Calculated properties

BEEF-vdW on rev-vdW-DF2 geometries gives an ordered monolayer of the carboxylic acid C7H6O2 (R-COOH → RCOO* + ½ H2, R = phenyl) on Ag(111) (clean surface) (3.47 × 10¹⁴ molecules/cm², 1 per cell) (remark: this kind of calculation missed its lab check; such changes were mostly too negative) a work-function modification Δϕ due to the coating of -0.41 eV.

LAK on r2SCAN geometries gives a Ga atom (bonded to 5 O; 3.71 Å from the defect) at an O vacancy holding two H (charge 0; as two H on metals; the missing O was bonded to 1 In and 2 Ga; nearest metals Ga at 2.0 Å, In at 2.0 Å, Ga at 2.4 Å, Ga at 3.0 Å and Ga at 3.2 Å) in In-Ga-O in the amorphous phase (In:Ga at. ratio 1:5) (remark: such values missed their lab check; a learned potential made the glass) a nuclear quadrupole coupling constant C_Q of ⁷¹Ga of -22.9 MHz.